Calculated properties

1. a-HfO2 slab with 6.7 surface OH per nm², inhibitor layer of benzoic acid (bound by PhCOOH + OH* → C7H5O2* + H2O), 0.8 molecules per nm² in a 1.19 nm² surface cell: r²SCAN+rVV10 (remark: one patch of a glass that a learned potential made) mean length of the O-Hf bonds to the surface 2.29 Å, mean length of the C-Hf bonds to the surface 2.65 Å, mean Bader charge of a molecule's largest adsorbed fragment -0.75 e, change in the cell's dipole moment from the uninhibited surface (positive if its positive end points outward) 0.27 e Å